Computed values

a collision-limit estimate on ωB97M(2)//PBE0-D3(BJ) predicts that the gas-phase reaction Ga(iPr-fmd) → Ga + iPr-fmd (iPr-fmd: N,N'-diisopropylformamidinato) (remark: not checked against measurements) has an upper limit of log10 k∞ (k∞ in s⁻¹) at 200 °C of -22.7, an upper limit of log10 k∞ (k∞ in s⁻¹) at 300 °C of -15.7 and an upper limit of log10 k∞ (k∞ in s⁻¹) at 400 °C of -10.8.
a collision-limit estimate on CCSD(T)//PBE0-D3(BJ) gives the gas-phase reaction Rh(allyl)(CO)3 → Rh(allyl)(CO)2 + CO (remark: not checked against measurements; at the collision or kT/h limit) an upper limit of log10 k∞ (k∞ in s⁻¹) at 200 °C of 13.0, an upper limit of log10 k∞ (k∞ in s⁻¹) at 300 °C of 13.1 and an upper limit of log10 k∞ (k∞ in s⁻¹) at 400 °C of 13.1.
a collision-limit estimate on ωB97M-V//PBE0-D3(BJ) gives the gas-phase reaction ZnH(NHtBu) → ZnH + NHtBu (remark: not checked against measurements) an upper limit of log10 k∞ (k∞ in s⁻¹) at 200 °C of -18.2, an upper limit of log10 k∞ (k∞ in s⁻¹) at 300 °C of -11.9 and an upper limit of log10 k∞ (k∞ in s⁻¹) at 400 °C of -7.5.
a collision-limit estimate on PBE0-D3(BJ) predicts that the gas-phase reaction VO(OiPr)3 → VO(OiPr)2 + OiPr (remark: not checked against measurements) has an upper limit of log10 k∞ (k∞ in s⁻¹) at 200 °C of -16.0, an upper limit of log10 k∞ (k∞ in s⁻¹) at 300 °C of -9.3 and an upper limit of log10 k∞ (k∞ in s⁻¹) at 400 °C of -4.6.
a collision-limit estimate on PBE0-D3(BJ) predicts that the gas-phase reaction Sb(SiMe3)Cl2 → SbCl2 + SiMe3 (remark: not checked against measurements) has an upper limit of log10 k∞ (k∞ in s⁻¹) at 200 °C of -7.7, an upper limit of log10 k∞ (k∞ in s⁻¹) at 300 °C of -3.0 and an upper limit of log10 k∞ (k∞ in s⁻¹) at 400 °C of 0.2.
a collision-limit estimate on PBE0-D3(BJ) predicts that the gas-phase reaction SiF3(NiPr2) → SiF3 + NiPr2 (remark: not checked against measurements) has an upper limit of log10 k∞ (k∞ in s⁻¹) at 200 °C of -26.2, an upper limit of log10 k∞ (k∞ in s⁻¹) at 300 °C of -18.2 and an upper limit of log10 k∞ (k∞ in s⁻¹) at 400 °C of -12.5.
a collision-limit estimate on PBE0-D3(BJ) gives the gas-phase reaction SiMe3(acac) → SiMe3 + acac (acac: acetylacetonato) (remark: not checked against measurements) an upper limit of log10 k∞ (k∞ in s⁻¹) at 200 °C of -23.0, an upper limit of log10 k∞ (k∞ in s⁻¹) at 300 °C of -15.5 and an upper limit of log10 k∞ (k∞ in s⁻¹) at 400 °C of -10.2.
a collision-limit estimate on CCSD(T)//PBE0-D3(BJ) predicts that the gas-phase reaction Mg(dmae)2 → Mg(dmae) + dmae (dmae: 2-dimethylaminoethoxo) (remark: not checked against measurements) has an upper limit of log10 k∞ (k∞ in s⁻¹) at 200 °C of -34.3, an upper limit of log10 k∞ (k∞ in s⁻¹) at 300 °C of -24.6 and an upper limit of log10 k∞ (k∞ in s⁻¹) at 400 °C of -17.7.
a collision-limit estimate on ωB97M(2)//PBE0-D3(BJ) predicts that the gas-phase reaction GeMe3(OEt) → GeMe2(OEt) + Me (remark: not checked against measurements) has an upper limit of log10 k∞ (k∞ in s⁻¹) at 200 °C of -18.8, an upper limit of log10 k∞ (k∞ in s⁻¹) at 300 °C of -12.2 and an upper limit of log10 k∞ (k∞ in s⁻¹) at 400 °C of -7.6.
a collision-limit estimate on r²SCAN-D4//PBE0-D3(BJ) predicts that the gas-phase reaction InMe2(NHMe) → InMe2 + NHMe (remark: not checked against measurements) has an upper limit of log10 k∞ (k∞ in s⁻¹) at 200 °C of -10.0, an upper limit of log10 k∞ (k∞ in s⁻¹) at 300 °C of -5.0 and an upper limit of log10 k∞ (k∞ in s⁻¹) at 400 °C of -1.4.
a collision-limit estimate on CCSD(T)//PBE0-D3(BJ) gives the gas-phase reaction MgCp(SiMe3) → MgCp + SiMe3 (remark: not checked against measurements) an upper limit of log10 k∞ (k∞ in s⁻¹) at 200 °C of -9.4, an upper limit of log10 k∞ (k∞ in s⁻¹) at 300 °C of -4.7 and an upper limit of log10 k∞ (k∞ in s⁻¹) at 400 °C of -1.4.
a collision-limit estimate on CCSD(T)//PBE0-D3(BJ) predicts that the gas-phase reaction Ni(CO)3(PF3) → Ni(CO)2(PF3) + CO (remark: not checked against measurements; the program warned about an electronic state) has an upper limit of log10 k∞ (k∞ in s⁻¹) at 200 °C of 3.7, an upper limit of log10 k∞ (k∞ in s⁻¹) at 300 °C of 6.3 and an upper limit of log10 k∞ (k∞ in s⁻¹) at 400 °C of 8.2.
a collision-limit estimate on r²SCAN-D4//PBE0-D3(BJ) gives the gas-phase reaction ZrH → Zr + H (remark: not checked against measurements; spin-orbit coupling is treated only roughly; a ground state's spin is unsure) an upper limit of log10 k∞ (k∞ in s⁻¹) at 200 °C of -16.6, an upper limit of log10 k∞ (k∞ in s⁻¹) at 300 °C of -11.1 and an upper limit of log10 k∞ (k∞ in s⁻¹) at 400 °C of -7.2.
a collision-limit estimate on ωB97M(2)//PBE0-D3(BJ) gives the gas-phase reaction WCl2(OH)4 → WCl2(OH)3 + OH (remark: not checked against measurements) an upper limit of log10 k∞ (k∞ in s⁻¹) at 200 °C of -16.1, an upper limit of log10 k∞ (k∞ in s⁻¹) at 300 °C of -10.1 and an upper limit of log10 k∞ (k∞ in s⁻¹) at 400 °C of -5.9.
a collision-limit estimate on CCSD(T)//PBE0-D3(BJ) predicts that the gas-phase reaction Ti(NH2)(OMe)3 → Ti(OMe)3 + NH2 (remark: not checked against measurements) has an upper limit of log10 k∞ (k∞ in s⁻¹) at 200 °C of -17.4, an upper limit of log10 k∞ (k∞ in s⁻¹) at 300 °C of -11.0 and an upper limit of log10 k∞ (k∞ in s⁻¹) at 400 °C of -6.4.
a collision-limit estimate on PBE0-D3(BJ) gives the gas-phase reaction Cu(OEt) → Cu + OEt (remark: not checked against measurements) an upper limit of log10 k∞ (k∞ in s⁻¹) at 200 °C of -8.3, an upper limit of log10 k∞ (k∞ in s⁻¹) at 300 °C of -3.9 and an upper limit of log10 k∞ (k∞ in s⁻¹) at 400 °C of -0.9.
a collision-limit estimate on ωB97M-V//PBE0-D3(BJ) gives the gas-phase reaction ScCl3(OMe2) → ScCl3 + Me2O (remark: not checked against measurements) an upper limit of log10 k∞ (k∞ in s⁻¹) at 200 °C of 1.6, an upper limit of log10 k∞ (k∞ in s⁻¹) at 300 °C of 4.4 and an upper limit of log10 k∞ (k∞ in s⁻¹) at 400 °C of 6.3.
a collision-limit estimate on CCSD(T)//PBE0-D3(BJ) predicts that the gas-phase reaction Fe(C2H4)(CO)4 → Fe(C2H4)(CO)3 + CO (remark: not checked against measurements; a ground state's spin is unsure; a large T1 diagnostic) has an upper limit of log10 k∞ (k∞ in s⁻¹) at 200 °C of 1.1, an upper limit of log10 k∞ (k∞ in s⁻¹) at 300 °C of 4.4 and an upper limit of log10 k∞ (k∞ in s⁻¹) at 400 °C of 6.7.
a collision-limit estimate on PBE0-D3(BJ) gives the gas-phase reaction Cu(dmae) → Cu + dmae (dmae: 2-dimethylaminoethoxo) (remark: not checked against measurements) an upper limit of log10 k∞ (k∞ in s⁻¹) at 200 °C of -12.1, an upper limit of log10 k∞ (k∞ in s⁻¹) at 300 °C of -7.0 and an upper limit of log10 k∞ (k∞ in s⁻¹) at 400 °C of -3.5.
a collision-limit estimate on r²SCAN-D4//PBE0-D3(BJ) predicts that the gas-phase reaction InMe2(CH2tBu) → InMe2 + CH2tBu (remark: not checked against measurements) has an upper limit of log10 k∞ (k∞ in s⁻¹) at 200 °C of -5.1, an upper limit of log10 k∞ (k∞ in s⁻¹) at 300 °C of -0.7 and an upper limit of log10 k∞ (k∞ in s⁻¹) at 400 °C of 2.4.
a collision-limit estimate on ωB97M(2)//PBE0-D3(BJ) gives the gas-phase reaction TiCl3(OiPr) → TiCl3 + OiPr (remark: not checked against measurements) an upper limit of log10 k∞ (k∞ in s⁻¹) at 200 °C of -27.0, an upper limit of log10 k∞ (k∞ in s⁻¹) at 300 °C of -18.9 and an upper limit of log10 k∞ (k∞ in s⁻¹) at 400 °C of -13.2.
a collision-limit estimate on ωB97M(2)//PBE0-D3(BJ) predicts that the gas-phase reaction GeHEt3 → GeHEt2 + Et (remark: not checked against measurements) has an upper limit of log10 k∞ (k∞ in s⁻¹) at 200 °C of -15.2, an upper limit of log10 k∞ (k∞ in s⁻¹) at 300 °C of -8.9 and an upper limit of log10 k∞ (k∞ in s⁻¹) at 400 °C of -4.5.
a collision-limit estimate on PBE0-D3(BJ) predicts that the gas-phase reaction CH3Br → CH2Br + H (remark: not checked against measurements) has an upper limit of log10 k∞ (k∞ in s⁻¹) at 200 °C of -27.3, an upper limit of log10 k∞ (k∞ in s⁻¹) at 300 °C of -19.5 and an upper limit of log10 k∞ (k∞ in s⁻¹) at 400 °C of -13.9.
a collision-limit estimate on r²SCAN-D4//PBE0-D3(BJ) predicts that the gas-phase reaction MoO3 → MoO2 + O (remark: not checked against measurements) has an upper limit of log10 k∞ (k∞ in s⁻¹) at 200 °C of -47.5, an upper limit of log10 k∞ (k∞ in s⁻¹) at 300 °C of -36.1 and an upper limit of log10 k∞ (k∞ in s⁻¹) at 400 °C of -28.1.
a collision-limit estimate on ωB97M-V//PBE0-D3(BJ) gives the gas-phase reaction Zn(CH2tBu)Cl → ZnCl + CH2tBu (remark: not checked against measurements) an upper limit of log10 k∞ (k∞ in s⁻¹) at 200 °C of -14.2, an upper limit of log10 k∞ (k∞ in s⁻¹) at 300 °C of -8.4 and an upper limit of log10 k∞ (k∞ in s⁻¹) at 400 °C of -4.2.
a collision-limit estimate on ωB97M-V//PBE0-D3(BJ) gives the gas-phase reaction YCp2(hmds) → YCp2 + hmds (hmds: bis(trimethylsilyl)amido) (remark: not checked against measurements) an upper limit of log10 k∞ (k∞ in s⁻¹) at 200 °C of -31.3, an upper limit of log10 k∞ (k∞ in s⁻¹) at 300 °C of -22.1 and an upper limit of log10 k∞ (k∞ in s⁻¹) at 400 °C of -15.6.
a collision-limit estimate on r²SCAN-D4//PBE0-D3(BJ) predicts that the gas-phase reaction PCl4 → PCl3 + Cl (remark: not checked against measurements) has an upper limit of log10 k∞ (k∞ in s⁻¹) at 200 °C of 2.6, an upper limit of log10 k∞ (k∞ in s⁻¹) at 300 °C of 4.9 and an upper limit of log10 k∞ (k∞ in s⁻¹) at 400 °C of 6.5.
a collision-limit estimate on r²SCAN-D4//PBE0-D3(BJ) predicts that the gas-phase reaction [ZnMe(SH)]2 → 2 ZnMe(SH) (remark: not checked against measurements) has an upper limit of log10 k∞ (k∞ in s⁻¹) at 200 °C of 9.6, an upper limit of log10 k∞ (k∞ in s⁻¹) at 300 °C of 11.1 and an upper limit of log10 k∞ (k∞ in s⁻¹) at 400 °C of 12.2.
a collision-limit estimate on r²SCAN-D4//PBE0-D3(BJ) predicts that the gas-phase reaction [Lu(NEtMe)3]2 → 2 Lu(NEtMe)3 (remark: not checked against measurements) has an upper limit of log10 k∞ (k∞ in s⁻¹) at 200 °C of -6.7, an upper limit of log10 k∞ (k∞ in s⁻¹) at 300 °C of -2.0 and an upper limit of log10 k∞ (k∞ in s⁻¹) at 400 °C of 1.3.
a collision-limit estimate on CCSD(T)//PBE0-D3(BJ) predicts that the gas-phase reaction InMe2Ph → InMe2 + Ph (remark: not checked against measurements) has an upper limit of log10 k∞ (k∞ in s⁻¹) at 200 °C of -15.5, an upper limit of log10 k∞ (k∞ in s⁻¹) at 300 °C of -9.4 and an upper limit of log10 k∞ (k∞ in s⁻¹) at 400 °C of -5.1.
a collision-limit estimate on ωB97M(2)//PBE0-D3(BJ) gives the gas-phase reaction SbMe2(NH2) → SbMe2 + NH2 (remark: not checked against measurements) an upper limit of log10 k∞ (k∞ in s⁻¹) at 200 °C of -13.3, an upper limit of log10 k∞ (k∞ in s⁻¹) at 300 °C of -8.0 and an upper limit of log10 k∞ (k∞ in s⁻¹) at 400 °C of -4.2.
a collision-limit estimate on ωB97M(2)//PBE0-D3(BJ) gives the gas-phase reaction MgCpBr → MgCp + Br (remark: not checked against measurements) an upper limit of log10 k∞ (k∞ in s⁻¹) at 200 °C of -28.4, an upper limit of log10 k∞ (k∞ in s⁻¹) at 300 °C of -20.5 and an upper limit of log10 k∞ (k∞ in s⁻¹) at 400 °C of -15.0.